First-principles data

formula  symmetry  theory  result
ZnHfN₂  P3m1  SevenNet-0 (machine-learned potential)  lowest zone-center optical phonon frequency (negative if imaginary) 81.33 cm-1
Mg₄La  I4/m  GGA-PBEsol  lowest zone-center optical phonon frequency (negative if imaginary) 81.60 cm-1; basal-plane resistivity due to electron-phonon scattering at room temperature 51.65 μΩ·cm; phonon-induced electrical resistivity in the c direction at room temperature 39.61 μΩ·cm; EPC constant λ 0.398; electron mean free path at room temperature 5.418 nm
Ni2In  Fd-3m  HSE06 hybrid DFT  lowest zone-center optical phonon frequency (negative if imaginary) 81.40 cm-1
CuS  Pmmn  rVV10  lowest zone-center optical phonon frequency (negative if imaginary) 109.1 cm-1